First-principles data

* hydroxylated bixbyite Y2O3(111) substrate with 3.1 × 10¹⁴ bridging OH groups/cm², C atom (in C2H3O2; bonded to 2 O and C) of reacted acetic acid (split into C2H3O2 (on Y) and H (on O)), coverage 0.52 per nm²: r²SCAN+rVV10 (remark: other products may be lower) shortest C–O bond length 1.25 Å, length of the longest carbon–oxygen bond 1.27 Å, C-C bond distance 1.51 Å, vertical offset Δz from the highest non-H atom of the pre-adsorption surface 1.0 Å